Calculated properties

According to TPSS, YGaCO (space group R-3m) (-1.5% uniaxial strain along [1-100]) has a calculated smallest direct gap of 1.685 eV.
According to PBEsol, CrB-type ZrAl (space group Cmcm) (remark: without LO-TO splitting) has an ω_max(Γ) of 391 cm^-1.
According to HSE06, BaCaPtO3 (space group C2/m) has a V/N of 15.4 Å³ per atom.
At the HSE06 level, LiCuGa2S4 (space group I-42m) shows a mass density of 3.643 g/cc, a mean nearest-neighbour distance of 2.312 Å, a cell parameter a of 5.254 Å, a unit-cell edge length c of 11.17 Å and a mean bond length at the S site for 4-fold coordination of 2.324 Å.